DFT results

Task: estimate the r²SCAN result for neutral Rh_Ni (site 1 of 3) in orthorhombic intermetallic CrRh2Ni5 in Pbam (32-atom cell).
Answer: electronic DOS in a window of about ±0.4 eV centered on the Fermi energy 1.386 states/eV per atom